First-principles data

| Compound | Space group | experimental value | Method | Remark | Bulk elastic modulus [GPa] |
|---|---|---|---|---|---|
| MgBeSi2As4 | I-4 | - | GGA-PBEsol | - | 71 |
| Ga4PAs2Bi | Amm2 | - | GGA-PBEsol | - | 61 |
| Cs2ScLuS4 | P-3m1 | - | GGA-PBEsol | - | 49 |
| ScMoN3 | Cmcm | - | r²SCAN | - | 167 |
| CoInO4 | P21/c | - | SevenNet-l3i5 (machine-learned potential) | - | 94 |
| BeAg2PbO4 | I-4 | - | MACE-MPA-0 (machine-learned potential) | - | 84 |
| CaMgCd2O4 | Cmmm | - | GGA-PBEsol | - | 138 |
| LaAuZn3 | I4mm | - | GGA-PBEsol | - | 86 |
| CaAg2InS4 | I-42m | - | HSE | - | 54 |
| Mo2NbSb | P42/mmc | - | PET-MAD-S 1.6 (machine-learned potential) | - | 191 |
| VGa3 | I4/mmm | - | HSE | - | 132 |
| NbRuAs | F-43m | - | HSE | - | 212 |
| Sc2InAlN4 | Cmmm | - | GGA-PBEsol | - | 209 |
| Mg2CdHg4S7 | R3m | - | GGA-PBEsol | - | 59 |
| TaReS2Se2 | P3m1 | - | rVV10 | - | 52 |
| CaFeMnP2 | I-4m2 | - | MACE-MPA-0 (machine-learned potential) | doubtful: it relaxed to a cell whose proportions differ from the given one's by over 8% | 96 |
| BaAl2Ge2O8 | P-3 | - | rigid-ion Morse (force field) | - | 70 |
| La2PdCuZn4 | Amm2 | - | GGA-PBEsol | - | 81 |
| 4H-SiC | P63mc | bulk modulus = 220 GPa (4H, 300 K) | PET-OMAD-S (machine-learned potential) | - | 213 |
| MgZnHfO4 | Imma | - | PET-OMat-S+D3(BJ) (machine-learned potential) | - | 147 |
| ordered ScTe1.75Se0.25 | Cm | - | r²SCAN | - | 54 |
| Ba3Bi2O8 | R-3m | - | MACE-MPA-0 (machine-learned potential) | - | 56 |
| BaAlAu2Zn | I-4m2 | - | MACE-MPA-0 (machine-learned potential) | - | 49 |
| In4PBiSb2 | R3m | - | PET-MAD-S 1.6 (machine-learned potential) | - | 44 |
| Au3Zn | P4/mmm | - | HSE | - | 135 |
| ScTiP2 | I41/amd | - | PET-OMAD-S (machine-learned potential) | - | 116 |
| SrCdAgSn2 | I-4m2 | - | PET-OMat-S (machine-learned potential) | - | 43 |
| Na2LaBiSe4 | P2/m | - | GGA-PBEsol | - | 36 |
| ScPd5S | P4/mmm | - | SevenNet-l3i5 (machine-learned potential) | - | 144 |
| Y3OsZn2 | P4/mmm | - | GGA-PBEsol | - | 84 |
| Al2BPAs2 | P3m1 | - | PET-MAD-S 1.6 (machine-learned potential) | - | 83 |
| BaMgAu2 | R-3m | - | GGA-PBEsol | - | 48 |